DFT results

| formula | case | functional | remark | Br binding energy at fixed charge state q = 0 (free-atom reference, positive = bound) [eV] | Br binding energy with respect to the isolated atom, Fermi energy at the valence-band edge of Si (positive if binding is favourable) [eV] | energy required to remove Br as a free atom with EF at the center of the Si bandgap [eV] | E_bind (isolated Br atom reference, EF = E_CBM(Si), > 0 if bound) [eV] |
|---|---|---|---|---|---|---|---|
| Si4O5N2 layer on Si(001) | Si dangling bond (backed by three Si, a model of the Pb1 centre) with added Br near the interface, 1.1 angstroms inside the silicon from interface 2 | DFT-HSE06 | one site in one model; the site was built around H, so may be tight; a lower structure may be missing; not checked against measurements | 1.46 | 1.33 | 1.46 | 1.46 |